Calculated properties

| crystal | system | functional | remark | Al 2p3/2 core-electron binding energy (CEBE) from the adsorbate-free substrate's vacuum level on a scale anchored to one measured line [eV] |
|---|---|---|---|---|
| non-crystalline Al₂O₃ carrying 7.2 fluorine atoms per nm² of surface | surface Al atom (bonded to 2 F and O, and to F of the adsorbate; 0.1 Å above the adsorbate-free surface's top heavy atom) beside reacted SiF4 (split into F3Si (on Al, F and O) and F (on Al)), coverage 0.90 × 10¹⁴ cm⁻² | PBEsol ΔSCF on r²SCAN+rVV10 geometries | its lab check passed, but had no case like this; one small patch, and a learned potential made the glass; the surface is metastable, as it has a lower form; its calibration, in a metal, may not carry over; other products may be lower | 80.84 |